Simulation summary

Crystal, Space group, System, Method, Remark, Result
GaAl3As2Bi2, No. 8, -, HSE06, -, enthalpy of formation -0.25 eV atom⁻¹
K3Cu3As2, No. 166, -, PET-OMat-S (machine-learned potential), -, mean atomic volume 25.2 Å³/atom
NbZr3, No. 25, -, LDA, -, D(E) averaged from about 0.2 eV below to about 0.2 eV above EF 1.170 states/eV per atom; mean Fermi velocity ⟨vF⟩ 3.491 10⁵ m/s
CuAgHgSiTe4, No. 82, -, PET-OMat-S (machine-learned potential), -, isotropic shear modulus μ (Hill approximation) 16.34 GPa; VRH Young's modulus 43.44 GPa; max. Γ phonon freq. (computed cell) 326.0 cm^-1; mixing enthalpy with respect to I-42m Cu2HgSiTe4 and I-42m Ag2HgSiTe4 0.597 meV/atom; Poisson's ratio νH in the Hill approximation 0.329; polycrystalline longitudinal sound velocity 3.220 km s⁻¹
elemental fluorine (F), No. 12, at p = 3 GPa, HSE06+D3, -, lowest ω_opt(Γ) (< 0 if imaginary) 85.33 cm^-1
BaPdZn2, No. 166, at the lattice parameters of BaCuZn2, r2SCAN, -, average nearest-neighbor distance ⟨dNN⟩ 2.757 Å; average nearest-neighbor distance at the 6-coordinate Pd site 2.537 Å
MgFePt2, No. 123, (001) plane strained biaxially by +0.5%, HSE06, -, D(E) averaged from about 0.2 eV below to about 0.2 eV above EF 0.232 states/eV per atom; spin polarisation near the Fermi level -26.73 %; maximum local spin moment 3.705 μ_B; elastic strain energy 0.556 meV/atom; avg. in-plane stress (+ = tension) 0.890 GPa
Ti3SnO8, No. 215, -, rigid-ion Morse (force field), without LO-TO splitting, highest phonon wavenumber at q = 0 (without LO–TO splitting) 953 cm^-1
Ta6PdSb, No. 200, -, MACE-MPA-0 (machine-learned potential), -, enthalpy of formation -0.11 eV atom⁻¹
LiYPdSn, No. 216, -, r2SCAN, -, "theoretical direct gap Eg,dir 0.959 eV"
CaCu4In, No. 216, under uniaxial strain of -0.75% in the [001] direction, HSE06, -, "D(E) averaged from about 0.2 eV below to about 0.2 eV above EF 0.390 states/eV per atom; elastic strain energy 0.243 meV/atom; uniaxial stress (+ tensile, − compressive) -0.637 GPa"
ScInW2O8, No. 164, -, PBEsol, -, mean atomic volume 17.8 Å³/atom